Simulation summary

Fe6Pt3PdNi2 (P4/mmm, no. 123) by HSE06 hybrid DFT → net magnetic moment 1.83 μB/atom
C7H5Br2NO2 (P-1), +3% uniaxial strain along [001] by HSE06+D3(BJ) → calculated band gap 3.75 eV
RhCo4 (I4/m, no. 87) by PET-OMat-S (machine-learned potential) → elastic constant C44 126.3 GPa, Poisson's ratio (Hill average) 0.255, longitudinal speed of sound in a polycrystal 5.122 km/s, transverse speed of sound in a polycrystal 2.938 km/s, elastic Debye temperature 428.4 K
CdHgZn2Te4 (Aem2, no. 39), ordered, space group Cm, 62% unlike pairs by MACE-MPA-0+D3(BJ) (machine-learned potential) → transverse speed of sound in a polycrystal 1.580 km/s, elastic Debye temperature 167.0 K
TiFe3Al2 (P4/mmm) by HSE06 hybrid DFT → density of states within about 0.2 eV of the Fermi level 0.188 states/eV per atom, spin polarisation near the Fermi level -34.30 %, largest spin moment on one atom 2.403 μB
Ir8Te5S7 (P1, no. 1), +2.4% (001) biaxial strain, out-of-plane dimension fixed by PBE0-1/3 (remark: doubtful) → calculated smallest direct gap 1.623 eV, median energy of the optical transitions 4.243 eV
KInS2 (Pna21), +1% biaxial strain in the (100) plane by r2SCAN meta-GGA → lattice constant a 6.484 Å, lattice constant b 10.80 Å, lattice constant c 6.604 Å, density 3.131 g/cm³, mean distance to the nearest neighbour 2.640 Å, shortest distance from S to its first shell of neighbours 2.466 Å
lead titanate (R3c, no. 161) by DFT (PBEsol) → median energy of the optical transitions 5.503 eV
MoZn4Cd2 (I4/mmm, no. 139) by r2SCAN meta-GGA → volume 17.7 Å³/atom
Na2InBiCl6 (R3, no. 146), lattice parameters set to Na2InBiBr6 values by rSCAN → calculated band gap 3.32 eV
Zr5Ga6 (Cmmm, no. 65) by PET-MAD-S 1.6 (machine-learned potential) (remark: without LO-TO splitting) → highest zone-center phonon frequency 306 cm-1
TaPtSi (Pnma, no. 62), (001) in-plane biaxial strain of +0.75% by HSE06 hybrid DFT → density of states within about 0.4 eV of the Fermi level 0.389 states/eV per atom, energy relative to the unstrained cell 1.726 meV/atom, mean in-plane stress, positive in tension 2.590 GPa
SiO2 (P1), -1% uniaxial strain along [100] by HSE06+BSE → binding energy of the lowest direct exciton 1.615 eV, refractive index at 589 nm with excitons 1.496; vs experiment: unstrained SiO2 (amorphous): refractive index 1.46 (infrared); unstrained SiO2 (α-quartz, P3121): exciton binding energy 0.6 eV (single crystal, approximate, absorption edge minus first exciton peak)
SrZrSb (I4/mmm, no. 139), (001) in-plane biaxial strain of +3.6% by r2SCAN meta-GGA → lattice constant a 4.651 Å, lattice constant c 17.19 Å, density 5.369 g/cm³, mean distance to the nearest neighbour 3.206 Å, shortest distance from Sb to its first shell of neighbours 3.107 Å, longest distance from Sb to its first shell of neighbours 3.598 Å
InVF6 (Fm-3m, no. 225), lattice parameters set to LuVF6 values by r2SCAN meta-GGA → spin polarisation near the Fermi level 100 %, largest spin moment on one atom 1.896 μB
Pt2Zn (Fd-3m) by HSE06 hybrid DFT → formation energy -0.10 eV/atom
AgYS2O8 (C2/m) by mTASK → mean electron effective mass 0.91 m_e
Ta5Fe (Cmmm, no. 65), collinear AFM, moments changing sign from one (110) plane to the next by r2SCAN meta-GGA → density of states within about 0.4 eV of the Fermi level 0.987 states/eV per atom, largest spin moment on one atom 1.748 μB, energy relative to the ferromagnetic start -18.09 meV per Fe atom
selenium (P4_2/mnm, no. 136), at a pressure of 4 GPa by HSE06+D3(BJ) → density of states within about 0.2 eV of the Fermi level 0.514 states/eV per atom, mean Fermi velocity 8.728 10⁵ m/s
W2IrRh3Al2 (Cmmm, no. 65) by optB88-vdW (remark: doubtful: it includes the strain energy of another functional's geometry) → energy relative to the I4mm order -0.202 meV/atom
MgVO3 (R-3, no. 148), ferromagnetic by PBEsol+SOC → density of states within about 0.4 eV of the Fermi level 0.503 states/eV per atom, largest spin moment on one atom 0.962 μB, largest orbital moment on one atom, in size 0.021 μB
ZrIrNiSn (R3m, no. 160), ε_[11-20] = +1.2%, uniaxial by PET-MAD-S 1.6 (machine-learned potential) → energy relative to the unstrained cell 0.230 meV/atom, uniaxial stress, positive in tension 0.856 GPa
TiTa2VS8 (P2/m) by r2SCAN+D3(BJ)-ATM → density of states within about 0.4 eV of the Fermi level 0.413 states/eV per atom, spin polarisation near the Fermi level 32.69 %, largest spin moment on one atom 1.595 μB
HfZr3SnO10 (R3m) by r2SCAN meta-GGA → formation energy -3.34 eV/atom